BiTeF [P6_3mc], -2% biaxial strain in the (0001) plane; AM05; theoretical band gap: 1.42 eV
CuSiAsTe [R3m]; HSE12+SOC; theoretical band gap: 0.00 eV
AlCu2Pt2 [I4/mmm]; DFT-HSE06; theoretical band gap: 0.00 eV
ordered In0.5Ga0.5P0.75As0.25 [Fmm2]; HISS; theoretical band gap: 1.93 eV
Ga2NiPd [P4/mmm]; DFT-r2SCAN; theoretical band gap: 0.00 eV
ZnNiBaAs2 [I-4m2]; HISS+SOC; theoretical band gap: 0.00 eV
InMg2 [I4/mmm]; AM05; theoretical band gap: 0.00 eV; vs experiment: InMg2 (P-62m): band gap = 0 eV (a metal, no gap)
AuRh2Ge [P4/mmm], on the lattice of Rh2CuGe; r2SCAN+rVV10; theoretical band gap: 0.00 eV
Hf2CN4 [P-3m1], +2% uniaxial strain along [0001], other dimensions held; SCAN; theoretical band gap: 2.69 eV
Nb3ZrC2P2 [P3m1], on the lattice of TiNb3C2P2; DFT-HSE06; theoretical band gap: 0.00 eV
W2ZrC [P6_3/mmc]; optB88-vdW; theoretical band gap: 0.00 eV
NiCo3V2 [Cmmm], at 5 GPa; DFT-PBEsol; theoretical band gap: 0.00 eV